At the DFT (PBEsol) level, LaYGa2O6 (R32) shows a hole mass (harmonic mean over directions) of 1.620 m_e and a highest zone-centre vibration of the computed cell of 700.4 cm⁻¹. At the AM05 level, substitutional manganese on the titanium site in Ti2Si3 (P63/mmc) (site fraction 1/16) shows a density of states within about 0.4 eV of the Fermi level of 0.587 states/eV per atom, a spin polarisation near the Fermi level of -0.04 %, a net spin moment of the cell of 2.41 μB and a largest spin moment on one atom of 2.342 μB. At the HSE06 hybrid DFT level, a two-dimensional (2D) nanosheet of TiS2I2 shows a calculated widest gap near the Fermi level of 1.779 eV and a calculated gap between filled and empty levels of 1.779 eV. At the PET-MAD-S 1.6 (machine-learned potential) level, the (001) surface of TaIrSi (Pnma) (3.6 Å film) shows a surface energy of 2.80 J/m². In the lab, Ag2WO4 (phase not stated) shows a formation enthalpy of -221.2 kcal/mol, or -1.37 eV/atom (298 K). According to DFT (PBEsol), γ-Ag2WO4 (Fd-3m) has a formation energy of -1.20 eV per atom. According to DFT (PBEsol), the Ba2Ta2O7 (110) surface (C2/m) (thickness t = 18.6 Å) has a surface energy of 0.45 J/m². At the HSE06+D3(BJ) level, a neutral sulfur vacancy (3-fold site) in AlPS4 (C2/m) (periodic cell with 48 atoms) shows a calculated widest gap near the Fermi level of 2.736 eV and a calculated gap between filled and empty levels of 2.736 eV. According to HISS, the MAX-phase Mo2GaC (10-10) surface (thickness t = 7.9 Å) has a work function of 4.20 eV.